First-principles data

Crystal  Case  Theory  Remark  +1/0 CTL referenced to the VBM of amorphous InGaZnO4 [eV]  Energy from the +1/0 transition level up to the amorphous InGaZnO4 CBM [eV]  +1/0 CTL referenced to the VBM of amorphous SiO2 [eV]  Energy from the +1/0 transition level up to the amorphous SiO2 CBM [eV]
Ga on Si's site near the interface of amorphous SiO2 on amorphous InGaZnO4  1.0 Å into the amorphous SiO2 from interface 2, at a site bonded to 4 O  HSE06  one site in one model; a metastable level; involves a charge at which the stack's own anions bond to each other; this method missed its lab check  1.58  1.04  2.67  4.80